Ni3Cu2P8 [P-1] / HSE06 / theoretical energy band gap 0.10 eV
BaCu₂SiTe₄ [No. 9] / r2SCAN+rVV10 / theoretical energy band gap 0.61 eV